Calculations on the reaction Ru(EtCp)* → Ru(cyclo[C(CHCH3)CHCHCHCH])* + H* on Ru(0001) with harmonic transition-state theory on r2SCAN+rVV10//rev-vdW-DF2 (remark: the same calculation in rev-vdW-DF2 missed its lab check on barriers) yield a base-10 logarithm of the forward reaction rate constant in s⁻¹ at 200 °C of 6.4, a base-10 logarithm of the forward reaction rate constant in s⁻¹ at 300 °C of 7.4, a base-10 logarithm of the forward reaction rate constant in s⁻¹ at 400 °C of 8.2 and a log10 of the site-normalized backward rate constant in s⁻¹ at unit coverages, 300 °C of 5.1.